Calculated properties

- substitutional Al_Ti in the a-SiO₂-based stack between TiN(001) electrodes, O excess 1.7 nm⁻², at interface 1, in the electrode monolayer next to the oxide, with 5 N–defect bonds, 8.6×10¹³ cm⁻²: r2SCAN (remark: one site in one model; only its sign was checked against measurements) change in the barrier to electrons at the gate electrode (positive when the effective work function goes up) -0.01 eV
- an O vacancy in a stack of amorphous HfO2 and amorphous SiO2 between TiN(001) electrodes with 1.7 more O per nm², 2.1 Å from the electrode's outer plane at interface 1 (with the amorphous HfO2), at a site bonded to 2 Hf + 1 Ti, 8.6×10¹³ per cm²: HSE06 (remark: one site in one model; the defect moves or rebonds away from this site; only its sign was checked against measurements) change in the barrier to electrons at the gate electrode (positive when the effective work function goes up) 0.03 eV
- Mo on Al's site in a stack of amorphous Al2O3 between Mo(110) electrodes, site 2.3 Å from the electrode's outer plane (interface 1), 4 O neighbours, 8.9×10¹³ /cm²: LAK (remark: one site in one model; the defect moves or rebonds away from this site; includes another atom's leaving its site; includes a wider rearrangement of the stack; only its sign was checked against measurements) change in the barrier to electrons at the gate electrode (positive when the effective work function goes up) -0.12 eV
- oxygen vacancy in W(110)/amorphous HfO₂/W(110) capacitor stack, amorphous HfO₂ region, 4.1 Å away from the last atomic plane of the electrode at interface 1, bonded to 4×Hf, 8.8×10¹³ cm⁻²: LAK (remark: one site in one model; includes a wider rearrangement of the stack; only its sign was checked against measurements) change in the barrier to electrons at the gate electrode (positive when the effective work function goes up) -0.30 eV